Crystal	System	Functional	Remark	Result
amorphous mixed oxide of indium, gallium and zinc in the atomic proportions 4:2:3	nearest metal to an H on metal at an O vacancy holding two H (charge +2)	DFT-r2SCAN	such values missed their lab check, which had only other elements; a learned potential made the glass	unsigned ¹¹⁵In QCC (C_Q), avg. of 4 In sites 265 MHz; ¹¹⁵In nuclear quadrupole coupling constant C_Q (absolute value, minimum over 4 indium sites) 195 MHz; largest ¹¹⁵In NMR quadrupolar coupling magnitude C_Q among 4 sites where the atom in question is indium 346 MHz; 1σ width of the distribution of indium-115 quadrupolar coupling (C_Q) magnitudes over 4 In sites 72 MHz
amorphous InGaZnO4 of low density (4.75 g/cm³)	metal with a share of the trapped electrons at an O vacancy (charge 0)	DFT-r2SCAN	such values missed their lab check, which had only other elements; a learned potential made the glass; some sites aren't minima in HSE06; some sites include a lasting rearrangement of the glass	unsigned ¹¹⁵In QCC (C_Q), avg. of 32 In sites 255 MHz; ¹¹⁵In nuclear quadrupole coupling constant C_Q (absolute value, minimum over 32 indium sites) 112 MHz; largest ¹¹⁵In NMR quadrupolar coupling magnitude C_Q among 32 sites where the atom in question is indium 445 MHz; 1σ width of the distribution of indium-115 quadrupolar coupling (C_Q) magnitudes over 32 In sites 90 MHz; mean absolute nuclear quadrupole coupling constant C_Q of indium-115 across the 15 sites with 3 bonded oxygen neighbours 290 MHz; mean absolute nuclear quadrupole coupling constant C_Q of indium-115 across the 15 sites with 4 bonded oxygen neighbours 221 MHz
amorphous In-Ga oxide (In:Ga = 1:1)	nearest metal to an H on metal at interstitial H (charge -1)	LAK on r2SCAN geometries	such values missed their lab check, which had only other elements; a learned potential made the glass; some sites include a lasting rearrangement of the glass; most sites probably have a lower form	unsigned ¹¹⁵In QCC (C_Q), avg. of 6 In sites 262 MHz; ¹¹⁵In nuclear quadrupole coupling constant C_Q (absolute value, minimum over 6 indium sites) 175 MHz; largest ¹¹⁵In NMR quadrupolar coupling magnitude C_Q among 6 sites where the atom in question is indium 399 MHz; 1σ width of the distribution of indium-115 quadrupolar coupling (C_Q) magnitudes over 6 In sites 90 MHz
amorphous mixed oxide of indium, gallium and zinc in the atomic proportions 3:2:1	nearest metal to an H on metal at an O vacancy holding one H (charge +1)	LAK on r2SCAN geometries	such values missed their lab check, which had only other elements; a learned potential made the glass; some sites include a lasting rearrangement of the glass	unsigned ¹¹⁵In QCC (C_Q), avg. of 5 In sites 205 MHz; ¹¹⁵In nuclear quadrupole coupling constant C_Q (absolute value, minimum over 5 indium sites) 79 MHz; largest ¹¹⁵In NMR quadrupolar coupling magnitude C_Q among 5 sites where the atom in question is indium 340 MHz; 1σ width of the distribution of indium-115 quadrupolar coupling (C_Q) magnitudes over 5 In sites 105 MHz
amorphous mixed oxide of indium, gallium and zinc in the atomic proportions 10:1:1	metal with a share of the trapped electrons at an O vacancy (charge 0)	HSE06 on r2SCAN geometries	such values missed their lab check, which had only other elements; a learned potential made the glass; most sites may ionize in a larger cell; some sites include a lasting rearrangement of the glass	mean absolute nuclear quadrupole coupling constant C_Q of indium-115 across the 9 sites with 5 bonded oxygen neighbours 169 MHz
amorphous mixed oxide of indium, gallium and zinc in the atomic proportions 3:1:2	nearest metal to an H on metal at an O vacancy holding one H (charge +1)	LAK on r2SCAN geometries	such values missed their lab check, which had only other elements; a learned potential made the glass; some sites aren't minima in HSE06; some sites include a lasting rearrangement of the glass	unsigned ¹¹⁵In QCC (C_Q), avg. of 9 In sites 203 MHz; ¹¹⁵In nuclear quadrupole coupling constant C_Q (absolute value, minimum over 9 indium sites) 97 MHz; largest ¹¹⁵In NMR quadrupolar coupling magnitude C_Q among 9 sites where the atom in question is indium 288 MHz; 1σ width of the distribution of indium-115 quadrupolar coupling (C_Q) magnitudes over 9 In sites 63 MHz; size of the quadrupole coupling C_Q of ¹¹⁵In (mean over the 6 sites where it's bonded to 4 O and 1 H) 192 MHz; size of the quadrupole coupling C_Q of ¹¹⁵In (mean over the 3 sites where it's bonded to 5 O and 1 H) 226 MHz
amorphous In-Ga-Zn oxide (In:Ga:Zn = 1:1:4)	metal with a share of the trapped electrons at an O vacancy holding one H (charge -1; with two electrons trapped on metals)	HSE06 on r2SCAN geometries	such values missed their lab check, which had only other elements; a learned potential made the glass; most sites may ionize in a larger cell; some sites include a lasting rearrangement of the glass; most sites are probably less stable than at charge +1	unsigned ¹¹⁵In QCC (C_Q), avg. of 8 In sites 288 MHz; ¹¹⁵In nuclear quadrupole coupling constant C_Q (absolute value, minimum over 8 indium sites) 138 MHz; largest ¹¹⁵In NMR quadrupolar coupling magnitude C_Q among 8 sites where the atom in question is indium 479 MHz; 1σ width of the distribution of indium-115 quadrupolar coupling (C_Q) magnitudes over 8 In sites 114 MHz
amorphous In-Ga-Zn oxide (In:Ga:Zn = 2:3:1)	metal with a share of the trapped electrons at interstitial H (charge -1; with two electrons trapped on metals)	LAK on r2SCAN geometries	such values missed their lab check, which had only other elements; a learned potential made the glass; most sites may ionize in a larger cell; some sites include a lasting rearrangement of the glass; most sites are probably less stable than at charge +1	unsigned ¹¹⁵In QCC (C_Q), avg. of 7 In sites 262 MHz; ¹¹⁵In nuclear quadrupole coupling constant C_Q (absolute value, minimum over 7 indium sites) 168 MHz; largest ¹¹⁵In NMR quadrupolar coupling magnitude C_Q among 7 sites where the atom in question is indium 352 MHz; 1σ width of the distribution of indium-115 quadrupolar coupling (C_Q) magnitudes over 7 In sites 66 MHz
amorphous mixed oxide of indium, gallium and zinc in the atomic proportions 2:1:3	metal with a share of the trapped electrons at an O vacancy (charge 0)	LAK on r2SCAN geometries	such values missed their lab check, which had only other elements; a learned potential made the glass; some sites may ionize in a larger cell; some sites include a lasting rearrangement of the glass	unsigned ¹¹⁵In QCC (C_Q), avg. of 8 In sites 274 MHz; ¹¹⁵In nuclear quadrupole coupling constant C_Q (absolute value, minimum over 8 indium sites) 187 MHz; largest ¹¹⁵In NMR quadrupolar coupling magnitude C_Q among 8 sites where the atom in question is indium 461 MHz; 1σ width of the distribution of indium-115 quadrupolar coupling (C_Q) magnitudes over 8 In sites 95 MHz; mean absolute nuclear quadrupole coupling constant C_Q of indium-115 across the 3 sites with 3 bonded oxygen neighbours 312 MHz; mean absolute nuclear quadrupole coupling constant C_Q of indium-115 across the 3 sites with 5 bonded oxygen neighbours 235 MHz
amorphous mixed oxide of indium, gallium and zinc in the atomic proportions 1:2:1	metal with a share of the trapped electrons at an O vacancy (charge 0)	LAK on r2SCAN geometries	such values missed their lab check, which had only other elements; a learned potential made the glass; some sites include a lasting rearrangement of the glass	unsigned ¹¹⁵In QCC (C_Q), avg. of 11 In sites 295 MHz; ¹¹⁵In nuclear quadrupole coupling constant C_Q (absolute value, minimum over 11 indium sites) 160 MHz; largest ¹¹⁵In NMR quadrupolar coupling magnitude C_Q among 11 sites where the atom in question is indium 392 MHz; 1σ width of the distribution of indium-115 quadrupolar coupling (C_Q) magnitudes over 11 In sites 79 MHz; mean absolute nuclear quadrupole coupling constant C_Q of indium-115 across the 7 sites with 4 bonded oxygen neighbours 317 MHz; mean absolute nuclear quadrupole coupling constant C_Q of indium-115 across the 3 sites with 5 bonded oxygen neighbours 211 MHz
amorphous In-Zn oxide (In:Zn = 5:1)	nearest metal to an H on metal at interstitial H (charge -1)	DFT-r2SCAN	such values missed their lab check, which had only other elements; a learned potential made the glass; some sites include a lasting rearrangement of the glass; most sites probably have a lower form	unsigned ¹¹⁵In QCC (C_Q), avg. of 7 In sites 162 MHz; ¹¹⁵In nuclear quadrupole coupling constant C_Q (absolute value, minimum over 7 indium sites) 80 MHz; largest ¹¹⁵In NMR quadrupolar coupling magnitude C_Q among 7 sites where the atom in question is indium 217 MHz; 1σ width of the distribution of indium-115 quadrupolar coupling (C_Q) magnitudes over 7 In sites 49 MHz; size of the quadrupole coupling C_Q of ¹¹⁵In (mean over the 3 sites where it's bonded to 4 O and 1 H) 154 MHz; size of the quadrupole coupling C_Q of ¹¹⁵In (mean over the 4 sites where it's bonded to 5 O and 1 H) 167 MHz
amorphous In-Ga-Zn oxide (In:Ga:Zn = 2:1:2)	metal atom (of those within 4 Å) whose 1s level changes most at interstitial H (charge +1)	DFT-r2SCAN	such values missed their lab check, which had only other elements; a learned potential made the glass; some sites include a lasting rearrangement of the glass	unsigned ¹¹⁵In QCC (C_Q), avg. of 6 In sites 214 MHz; ¹¹⁵In nuclear quadrupole coupling constant C_Q (absolute value, minimum over 6 indium sites) 136 MHz; largest ¹¹⁵In NMR quadrupolar coupling magnitude C_Q among 6 sites where the atom in question is indium 338 MHz; 1σ width of the distribution of indium-115 quadrupolar coupling (C_Q) magnitudes over 6 In sites 82 MHz; mean absolute nuclear quadrupole coupling constant C_Q of indium-115 across the 3 sites with 5 bonded oxygen neighbours 264 MHz; mean absolute nuclear quadrupole coupling constant C_Q of indium-115 across the 3 sites with 6 bonded oxygen neighbours 164 MHz
amorphous mixed oxide of indium, gallium and zinc in the atomic proportions 3:1:1	metal with a share of the trapped electrons at interstitial H (charge -1; with two electrons trapped on metals)	DFT-r2SCAN	such values missed their lab check, which had only other elements; a learned potential made the glass; most sites may ionize in a larger cell; most sites include a lasting rearrangement of the glass; most sites are probably less stable than at charge +1	mean absolute nuclear quadrupole coupling constant C_Q of indium-115 across the 5 sites with 5 bonded oxygen neighbours 179 MHz
amorphous In-Ga-Zn oxide (In:Ga:Zn = 2:1:1)	metal with a share of the trapped electrons at an O vacancy (charge 0)	LAK on r2SCAN geometries	such values missed their lab check, which had only other elements; a learned potential made the glass; some sites may ionize in a larger cell; some sites include a lasting rearrangement of the glass	unsigned ¹¹⁵In QCC (C_Q), avg. of 29 In sites 239 MHz; ¹¹⁵In nuclear quadrupole coupling constant C_Q (absolute value, minimum over 29 indium sites) 124 MHz; largest ¹¹⁵In NMR quadrupolar coupling magnitude C_Q among 29 sites where the atom in question is indium 412 MHz; 1σ width of the distribution of indium-115 quadrupolar coupling (C_Q) magnitudes over 29 In sites 77 MHz; mean absolute nuclear quadrupole coupling constant C_Q of indium-115 across the 5 sites with 3 bonded oxygen neighbours 276 MHz; mean absolute nuclear quadrupole coupling constant C_Q of indium-115 across the 16 sites with 4 bonded oxygen neighbours 235 MHz
amorphous indium gallium oxide with an atomic In:Ga ratio of 1:2	metal with a share of the trapped electrons at interstitial H (charge -1; with two electrons trapped on metals)	HSE06 on r2SCAN geometries	such values missed their lab check, which had only other elements; a learned potential made the glass; some sites may ionize in a larger cell; most sites include a lasting rearrangement of the glass; most sites are probably less stable than at charge +1	unsigned ¹¹⁵In QCC (C_Q), avg. of 12 In sites 293 MHz; ¹¹⁵In nuclear quadrupole coupling constant C_Q (absolute value, minimum over 12 indium sites) 156 MHz; largest ¹¹⁵In NMR quadrupolar coupling magnitude C_Q among 12 sites where the atom in question is indium 453 MHz; 1σ width of the distribution of indium-115 quadrupolar coupling (C_Q) magnitudes over 12 In sites 78 MHz; mean absolute nuclear quadrupole coupling constant C_Q of indium-115 across the 3 sites with 3 bonded oxygen neighbours 387 MHz; mean absolute nuclear quadrupole coupling constant C_Q of indium-115 across the 5 sites with 4 bonded oxygen neighbours 294 MHz
amorphous In-Ga oxide (In:Ga = 2:1)	nearest metal to an H on metal at an O vacancy holding one H (charge +1)	LAK on r2SCAN geometries	such values missed their lab check, which had only other elements; a learned potential made the glass; some sites include a lasting rearrangement of the glass	unsigned ¹¹⁵In QCC (C_Q), avg. of 4 In sites 212 MHz; ¹¹⁵In nuclear quadrupole coupling constant C_Q (absolute value, minimum over 4 indium sites) 110 MHz; largest ¹¹⁵In NMR quadrupolar coupling magnitude C_Q among 4 sites where the atom in question is indium 287 MHz; 1σ width of the distribution of indium-115 quadrupolar coupling (C_Q) magnitudes over 4 In sites 77 MHz
amorphous indium zinc oxide with an atomic In:Zn ratio of 1:2	metal atom (of those within 4 Å) whose 1s level changes most at interstitial H (charge +1)	DFT-r2SCAN	such values missed their lab check, which had only other elements; a learned potential made the glass	unsigned ¹¹⁵In QCC (C_Q), avg. of 4 In sites 219 MHz; ¹¹⁵In nuclear quadrupole coupling constant C_Q (absolute value, minimum over 4 indium sites) 159 MHz; largest ¹¹⁵In NMR quadrupolar coupling magnitude C_Q among 4 sites where the atom in question is indium 285 MHz; 1σ width of the distribution of indium-115 quadrupolar coupling (C_Q) magnitudes over 4 In sites 70 MHz
amorphous mixed oxide of indium, gallium and zinc in the atomic proportions 5:1:3	nearest metal to an H on metal at interstitial H (charge -1)	LAK on r2SCAN geometries	such values missed their lab check, which had only other elements; a learned potential made the glass; some sites include a lasting rearrangement of the glass; most sites probably have a lower form	unsigned ¹¹⁵In QCC (C_Q), avg. of 9 In sites 228 MHz; ¹¹⁵In nuclear quadrupole coupling constant C_Q (absolute value, minimum over 9 indium sites) 116 MHz; largest ¹¹⁵In NMR quadrupolar coupling magnitude C_Q among 9 sites where the atom in question is indium 358 MHz; 1σ width of the distribution of indium-115 quadrupolar coupling (C_Q) magnitudes over 9 In sites 77 MHz
amorphous mixed oxide of indium, gallium and zinc in the atomic proportions 5:1:6	metal with a share of the trapped electrons at interstitial H (charge -1; with two electrons trapped on metals)	LAK on r2SCAN geometries	such values missed their lab check, which had only other elements; a learned potential made the glass; most sites may ionize in a larger cell; some sites aren't minima in HSE06; most sites include a lasting rearrangement of the glass; most sites are probably less stable than at charge +1	unsigned ¹¹⁵In QCC (C_Q), avg. of 17 In sites 315 MHz; ¹¹⁵In nuclear quadrupole coupling constant C_Q (absolute value, minimum over 17 indium sites) 163 MHz; largest ¹¹⁵In NMR quadrupolar coupling magnitude C_Q among 17 sites where the atom in question is indium 416 MHz; 1σ width of the distribution of indium-115 quadrupolar coupling (C_Q) magnitudes over 17 In sites 61 MHz; mean absolute nuclear quadrupole coupling constant C_Q of indium-115 across the 9 sites with 3 bonded oxygen neighbours 332 MHz; mean absolute nuclear quadrupole coupling constant C_Q of indium-115 across the 8 sites with 4 bonded oxygen neighbours 296 MHz
In2O3 (amorphous)	metal with a share of the trapped electrons at interstitial H (charge -1; with two electrons trapped on metals)	HSE06 on r2SCAN geometries	such values missed their lab check, which had only other elements; a learned potential made the glass; most sites may ionize in a larger cell; some sites aren't minima in HSE06; most sites include a lasting rearrangement of the glass; most sites are probably less stable than at charge +1	unsigned ¹¹⁵In QCC (C_Q), avg. of 29 In sites 236 MHz; ¹¹⁵In nuclear quadrupole coupling constant C_Q (absolute value, minimum over 29 indium sites) 64 MHz; largest ¹¹⁵In NMR quadrupolar coupling magnitude C_Q among 29 sites where the atom in question is indium 382 MHz; 1σ width of the distribution of indium-115 quadrupolar coupling (C_Q) magnitudes over 29 In sites 81 MHz; mean absolute nuclear quadrupole coupling constant C_Q of indium-115 across the 4 sites with 3 bonded oxygen neighbours 262 MHz; mean absolute nuclear quadrupole coupling constant C_Q of indium-115 across the 20 sites with 4 bonded oxygen neighbours 246 MHz
amorphous indium gallium oxide with an atomic In:Ga ratio of 3:1	nearest metal to an H on metal at an O vacancy holding one H (charge +1)	LAK on r2SCAN geometries	such values missed their lab check, which had only other elements; a learned potential made the glass; some sites include a lasting rearrangement of the glass	unsigned ¹¹⁵In QCC (C_Q), avg. of 5 In sites 259 MHz; ¹¹⁵In nuclear quadrupole coupling constant C_Q (absolute value, minimum over 5 indium sites) 120 MHz; largest ¹¹⁵In NMR quadrupolar coupling magnitude C_Q among 5 sites where the atom in question is indium 508 MHz; 1σ width of the distribution of indium-115 quadrupolar coupling (C_Q) magnitudes over 5 In sites 147 MHz
amorphous In-Zn oxide (In:Zn = 1:1)	nearest metal to an H on metal at interstitial H (charge -1)	DFT-r2SCAN	such values missed their lab check, which had only other elements; a learned potential made the glass; some sites include a lasting rearrangement of the glass; most sites probably have a lower form	unsigned ¹¹⁵In QCC (C_Q), avg. of 6 In sites 266 MHz; ¹¹⁵In nuclear quadrupole coupling constant C_Q (absolute value, minimum over 6 indium sites) 147 MHz; largest ¹¹⁵In NMR quadrupolar coupling magnitude C_Q among 6 sites where the atom in question is indium 416 MHz; 1σ width of the distribution of indium-115 quadrupolar coupling (C_Q) magnitudes over 6 In sites 108 MHz
amorphous indium gallium oxide with an atomic In:Ga ratio of 1:5	metal with a share of the trapped electrons at an O vacancy (charge 0)	DFT-r2SCAN	such values missed their lab check, which had only other elements; a learned potential made the glass	unsigned ¹¹⁵In QCC (C_Q), avg. of 4 In sites 230 MHz; ¹¹⁵In nuclear quadrupole coupling constant C_Q (absolute value, minimum over 4 indium sites) 185 MHz; largest ¹¹⁵In NMR quadrupolar coupling magnitude C_Q among 4 sites where the atom in question is indium 259 MHz; 1σ width of the distribution of indium-115 quadrupolar coupling (C_Q) magnitudes over 4 In sites 33 MHz
amorphous mixed oxide of indium, gallium and zinc in the atomic proportions 4:1:1	nearest metal to an H on metal at an O vacancy holding two H (charge 0)	LAK on r2SCAN geometries	such values missed their lab check, which had only other elements; a learned potential made the glass; most sites include a lasting rearrangement of the glass	unsigned ¹¹⁵In QCC (C_Q), avg. of 5 In sites 194 MHz; ¹¹⁵In nuclear quadrupole coupling constant C_Q (absolute value, minimum over 5 indium sites) 75 MHz; largest ¹¹⁵In NMR quadrupolar coupling magnitude C_Q among 5 sites where the atom in question is indium 256 MHz; 1σ width of the distribution of indium-115 quadrupolar coupling (C_Q) magnitudes over 5 In sites 70 MHz